ordered MgAgGaSe₀.₅S₂.₅ (space group P1, triclinic)
functional: DFT-PBEsol
enthalpy of formation: -0.79 eV/atom

BaAg₃Ga (space group I4mm, tetragonal)
functional: hybrid DFT (HSE06)
remark: doubtful: it includes the strain energy of another functional's geometry
enthalpy of formation: -0.23 eV/atom

GaAl₂B₂As₅ (space group R3m, rhombohedral)
functional: DFT (r2SCAN)
enthalpy of formation: -0.18 eV/atom

W2V4C5Si (space group P3m1)
functional: DFT (r2SCAN)
enthalpy of formation: -0.21 eV/atom

Cs₂Ca₂AsBi (space group P4mm, tetragonal)
functional: mBEEF
enthalpy of formation: -0.87 eV/atom

IrAg₂CuAl₄ (space group P3m1, trigonal)
functional: DFT (r2SCAN)
enthalpy of formation: -0.29 eV/atom

ordered Ba₀.₅Sr₀.₅Mg₂InGa (space group Amm2, orthorhombic)
functional: DFT-PBEsol
enthalpy of formation: -0.33 eV/atom

CoPt3Al4 (space group R3)
functional: DFT-PBEsol
enthalpy of formation: -0.87 eV/atom

vacancy-ordered double perovskite Cs2GeCl6 (space group Fm-3m)
functional: MACE-MPA-0 (machine-learned potential)
enthalpy of formation: -1.55 eV/atom
expt.: formation enthalpy = -1451 kJ/mol (single crystal, 298 K)

CeCuOSe (space group P4/nmm, tetragonal)
functional: hybrid DFT (HSE06)
enthalpy of formation: -2.35 eV/atom

Cd₃Nb₂O₈ (space group C2/m, monoclinic)
functional: DFT-PBEsol
enthalpy of formation: -1.93 eV/atom

AgAl₂O₃Br (space group Cm, monoclinic)
functional: DFT (r2SCAN)
enthalpy of formation: -2.21 eV/atom

ordered In₀.₇₅Ga₀.₂₅P₀.₇₅As₀.₂₅ (space group Pmm2, orthorhombic)
functional: MS0
remark: doubtful: it includes the strain energy of another functional's geometry
enthalpy of formation: -0.27 eV/atom

CaS3 (space group Aea2)
functional: DFT-PBEsol
enthalpy of formation: -1.04 eV/atom

MgGa₂SiAs₄ (space group I4̄2m, tetragonal)
functional: DFT (LDA)
remark: doubtful: it includes the strain energy of another functional's geometry
enthalpy of formation: -0.31 eV/atom

GaTeH (space group P1̄, triclinic)
functional: rVV10
enthalpy of formation: -0.20 eV/atom